First-principles data

crystal & symmetry & functional & remark & net magnetic moment [μB per atom] \\
\hline
Sr3SnOS4 & I-43m & r2SCAN & - & 0.0 \\
Ti2SiN4 & Pbam, orthorhombic & r2SCAN & - & 0.0 \\
Ir2O3F & P321, trigonal & r2SCAN & the magnetic order is undecided & 0.0 \\
BaCeN2 & P63/mmc & HSE06 & - & 0.0 \\
LuAu2CrS4 & C2/c, monoclinic & r2SCAN & - & 0.0 \\
Bi2Ni2S5 & P4_2/m, tetragonal & r2SCAN+rVV10 & - & 0.0 \\
GdZrO4 & P1, triclinic & r2SCAN & the magnetic order is undecided & 0.2 \\
Ti2Mo3Al5 & Cmmm, orthorhombic & r2SCAN & - & 0.0 \\
In3SbS4 & P-1, triclinic & r2SCAN+rVV10 & - & 0.0 \\
MgSi3 & P21/c & r2SCAN & - & 0.0 \\
Sr2VO4F & Pc, monoclinic & r2SCAN & - & 0.0 \\
Sr4Mg3 & I4/mmm & r2SCAN & - & 0.0 \\
MgTa2N4 & Pnma, orthorhombic & r2SCAN & - & 0.0 \\
Co2CuGe3 & Pnma, orthorhombic & r2SCAN & the magnetic order is undecided & 0.1 \\
NbO(SeO3)F & P21/c & r2SCAN+rVV10 & - & 0.0 \\
CdZnGeO3 & P2_1/c, monoclinic & r2SCAN & - & 0.0 \\
V2ZnSn2 & P3m1, trigonal & r2SCAN & - & 0.2 \\
LiCuMgCrO4 & P2/m, monoclinic & r2SCAN+U & - & 0.0 \\
Bi2Cu2O5 & Pna2_1, orthorhombic & r2SCAN+rVV10 & - & 0.0 \\
Na2HfS3 & C2/c & r2SCANh & - & 0.0 \\
Ba2Sr4V3W3O18 & R-3, rhombohedral & r2SCANh & the magnetic order is undecided & 0.0 \\
lithium manganese(III) oxide (LiMnO2) & I4_1/a, tetragonal & r2SCAN+U & - & 0.0 \\
NaLaScTaO6 & Pc, monoclinic & r2SCAN & - & 0.0 \\
Nb4P3N & Pmm2, orthorhombic & r2SCAN+rVV10 & - & 0.0 \\
AcMgAgBiAs & P3m1 & r2SCAN+rVV10 & - & 0.0 \\
indium monotelluride (InTe) & P6_3/mmc, hexagonal & r2SCAN+rVV10 & - & 0.0 \\
BaNi2SiO6 & Cm, monoclinic & r2SCAN+U & the magnetic order is undecided & 0.1 \\
Zr4Mo3Mn5 & P-6m2, hexagonal & r2SCAN & - & 0.0 \\
MgInGaO4 & R3m & r2SCAN & - & 0.0 \\
Au2Hf2O5 & C2/m, monoclinic & r2SCAN & - & 0.0 \\
Cu2Ni3O5 & C2/m & r2SCAN+U & - & 0.0 \\
Li2RuTaO6 & Pc, monoclinic & r2SCAN & - & 0.0 \\